DFT results

At the ωB97X-D3(BJ) level, the gas-phase adduct of MoO2I2 with N2H4 preceding protonolysis to MoO2(NH2NH)I and HI (spin multiplicity 1) shows a scissile Mo–I bond distance of 2.69 Å, a Mayer bond order of the Mo–I bond broken in the reaction of 0.98, a scissile H–N bond distance of 1.02 Å, a Mayer bond order of the H–N bond broken in the reaction of 0.95, a d(Mo–N) for the bond formed by the reaction of 2.28 Å and a MBO of the Mo–N bond that forms in the reaction of 0.48. According to ωB97X-D3(BJ), a reaction intermediate of MoO2I2 + BH3 → MoH(O)2I + BH2I (ligand exchange, gas phase) (singlet, whose only reacting bonds are the old Mo-I and the new Mo-H, off the path) has a scissile Mo–I bond distance of 2.62 Å, a Mayer bond order of the Mo–I bond broken in the reaction of 1.15, a scissile B–H bond distance of 4.35 Å, a Mayer bond order of the B–H bond broken in the reaction of 0.00, a d(Mo–H) for the bond formed by the reaction of 1.66 Å and a MBO of the Mo–H bond that forms in the reaction of 0.88.